{"compound": "AgCuPtS2", "space_group": "Pmm2", "method": "r2SCAN+rVV10", "density [g/cm^3]": 8.17, "decomposition energy (negative if stable) [meV per atom]": 29, "cohesive energy [eV/atom]": 4.21, "D(E_F) [per eV per atom]": 0.33}
{"compound": "Zn₂OS", "space_group": "No. 4", "method": "r2SCAN+rVV10", "density [g/cm^3]": 4.83, "decomposition energy (negative if stable) [meV per atom]": 54, "cohesive energy [eV/atom]": 3.59}